DFT results

We ran PET-OMat-S (machine-learned potential) on TiZn3 (P63/mmc) and found that its formation enthalpy is -0.2 eV/atom.
We ran DFT (r2SCAN) on B2NP (Pmn21) and found that its volume per atom is 9 Å3/atom.
We ran hybrid DFT (HSE06) on triclinic TaNbW10 (P-1, No. 2) and found that its formation enthalpy is -0.1 eV/atom.
When monoclinic Na2Cu2HfTe4 (C2/m, No. 12) is calculated with MACE-MPA-0 (machine-learned potential), the min. optical phonon freq. at Γ (imag. as negative) is 25.58 cm⁻¹.
When SrCu2Sn2 (C2/m) is calculated with WC, the formation enthalpy is -0.4 eV/atom.
We ran N12 on Ga5P3Sb2 (R3m) and found that its computed Eg is 0.0 eV.
When Li2CdZnAs2 (R3m) is calculated with PET-MAD-S 1.6 (machine-learned potential), the formation enthalpy is -0.6 eV/atom.
We ran hybrid DFT (HSE06) on tetragonal Nb4Co3Ir (I4/mmm, No. 139) (-4.5% uniaxial strain along [110]) and found that its computed Eg is 0.0 eV.